DFT results

Ta5Mo3 (space group C2/m), Nb substituting for Ta (site 3 of 3), 1 in 15 by r2SCAN+SOC => N(E) within ~0.4 eV of E_F 0.783 states/eV per atom
InMgYZn2 (space group F222) by r2SCAN => N(E) within ~0.4 eV of E_F 0.426 states/eV per atom
Al2Co4ScZr (space group P4/mmm) by rev-vdW-DF2 => N(E) within ~0.4 eV of E_F 0.611 states/eV per atom, spin polarisation in the vicinity of the Fermi level 14.44 %, largest local spin magnetic moment μ_spin 0.421 μB
Ca3Au4Sn (space group R-3m), neutral Ca vacancy (14-fold site), 32-atom cell by r2SCAN+SOC => N(E) within ~0.4 eV of E_F 0.351 states/eV per atom
Cr3Cu2S8Sb (space group R-3m), iron at the copper position, substituted fraction x = 1/4 by PBEsol => N(E) within ~0.4 eV of E_F 0.395 states/eV per atom, spin polarisation in the vicinity of the Fermi level 16.71 %, cell spin magnetic moment 20.23 μB, largest local spin magnetic moment μ_spin 2.938 μB
Co5TaTi6 (space group Immm), neutral vacancy on the titanium sublattice (next to 7 Co, 1 Ta and 6 Ti), 24-atom host supercell by r2SCAN => N(E) within ~0.4 eV of E_F 0.704 states/eV per atom, spin polarisation in the vicinity of the Fermi level 18.52 %, largest local spin magnetic moment μ_spin 1.178 μB
IrSn2 (space group Fm-3m), indium at the iridium position, substituted fraction x = 1/8 by PBEsol => N(E) within ~0.4 eV of E_F 0.346 states/eV per atom
IMo3S3 (space group R-3), neutral vacancy on the iodine sublattice, 28-atom host supercell by r2SCAN+SOC => N(E) within ~0.4 eV of E_F 0.560 states/eV per atom
Au4InSn5 (space group C2/m), lithium at the gold position (next to 2 In and 4 Sn), substituted fraction x = 1/20 by PBEsol => N(E) within ~0.4 eV of E_F 0.397 states/eV per atom
BaGaPtSn2 (space group I4mm), antimony at the tin position, Sb doping level: 5% by vdW-DF => N(E) within ~0.4 eV of E_F 0.366 states/eV per atom
Ta2WMoS8 (space group P3m1) by r2SCAN => N(E) within ~0.4 eV of E_F 0.317 states/eV per atom
Bi2Te3-type In2Te3 (space group R-3m) by HSE06+D3(BJ) => N(E) within ~0.4 eV of E_F 0.193 states/eV per atom
Ag2MgSe4Te (space group Imma) by PBEsol => N(E) within ~0.4 eV of E_F 0.352 states/eV per atom, G_H 24.47 GPa, Young's modulus E in the Hill approximation 65.96 GPa, Poisson's ratio from the Hill-averaged bulk and shear moduli 0.347, longitudinal acoustic velocity (polycrystalline average) 3.990 km/s, speed of sound (shear waves, polycrystal) 1.929 km/s
Sc7Se12Te2Y7 (space group R3), distant pair by TM => N(E) within ~0.4 eV of E_F 0.578 states/eV per atom
Ge2Ni2PdTi (space group P4mm), arsenic at the germanium position (next to 4 Ni, 4 Pd and 1 Ti), substituted fraction x = 1/8 by HSE12 => N(E) within ~0.4 eV of E_F 0.269 states/eV per atom, spin polarisation in the vicinity of the Fermi level 5.83 %, cell spin magnetic moment 7.774 μB, largest local spin magnetic moment μ_spin 0.885 μB
B3ReU (space group P63/mmc), zirconium at the uranium position, substituted fraction x = 1/6 by HSE06 => N(E) within ~0.4 eV of E_F 0.255 states/eV per atom